First-principles data

tetragonal CsK2RhO2 (I4/mmm), neutral point defect Va_K, 30-atom cell
functional: mTASK
net μ_spin per cell: 9 μ_B
largest local magnetic moment (spin contribution): 1.278 μ_B

monoclinic Ca3V2O8 (C2/m), point defect Ir_Ca (site 1 of 2), 1 in 12
functional: EV93
net μ_spin per cell: 1.006 μ_B
largest local magnetic moment (spin contribution): 0.841 μ_B

trigonal Cs2TeO3 (P3), point defect Bi_Te, 1 in 6
functional: GGA-PBEsol
net μ_spin per cell: 1 μ_B
largest local magnetic moment (spin contribution): 0.234 μ_B

wurtz-stannite Cu2MnSiSe4, point defect Ga_Si, 1 in 4
functional: rVV10+U
net μ_spin per cell: 19 μ_B
largest local magnetic moment (spin contribution): 4.502 μ_B

monoclinic LiBa2ReN4 (P21/m), point defect W_Re, 12.5% W
functional: mTASK
net μ_spin per cell: 1 μ_B
largest local magnetic moment (spin contribution): 0.540 μ_B

GeS2 (I-42d), Al substituting for Ge, 25% Al
functional: r²SCAN
net μ_spin per cell: 1 μ_B
largest local magnetic moment (spin contribution): 0.106 μ_B

rhombohedral LaOH (R-3m), point defect N_O, 1 in 8
functional: WC
net μ_spin per cell: 1 μ_B
largest local magnetic moment (spin contribution): 0.506 μ_B

β-WSnO4, point defect Al_Sn, 1 in 4
functional: GGA-PBEsol
net μ_spin per cell: 0.999 μ_B
largest local magnetic moment (spin contribution): 0.208 μ_B

tetragonal Rb2NaScBr6 (I4/m), neutral point defect Va_Br (4-fold site), 30-atom cell
functional: r²SCAN
net μ_spin per cell: 1 μ_B
largest local magnetic moment (spin contribution): 0.489 μ_B

tetragonal Cs2TeCl4Br2 (I4/mmm), neutral point defect Va_Br, 36-atom cell
functional: r2SCAN+D4
net μ_spin per cell: 1 μ_B
largest local magnetic moment (spin contribution): 0.332 μ_B

trigonal Sr2CaO3 (P-3m1), point defect Rb_Sr, 1 in 8
functional: r2SCAN+D4
net μ_spin per cell: 1 μ_B
largest local magnetic moment (spin contribution): 0.141 μ_B

MgCd3S3Se (P1), Bi substituting for Cd (next to 3 S and 1 Se), 1 in 12
functional: DFT-LDA
remark: doubtful: the moment doesn't fit the electron count, so bands are partly filled on this k-mesh
net μ_spin per cell: 0.833 μ_B
largest local magnetic moment (spin contribution): 0.524 μ_B

monoclinic Sr3As2 (C2/m), point defect Sn_As, 1 in 14
functional: DFT-LDA
net μ_spin per cell: 1.059 μ_B
largest local magnetic moment (spin contribution): 0.385 μ_B

hexagonal BaNiO3 (P63mc), point defect Ru_Ni, 1 in 6
functional: mTASK
net μ_spin per cell: 2 μ_B
largest local magnetic moment (spin contribution): 1.727 μ_B

monoclinic MnCl4 (P2/c), neutral point defect Cl_i, 30-atom cell
functional: DFT-LDA
net μ_spin per cell: 19 μ_B
largest local magnetic moment (spin contribution): 3.801 μ_B

trigonal WMo2VSe8 (P3m1), point defect Bi_Mo (site 2 of 2), 1 in 6
functional: HSE
net μ_spin per cell: 3.394 μ_B
largest local magnetic moment (spin contribution): 1.300 μ_B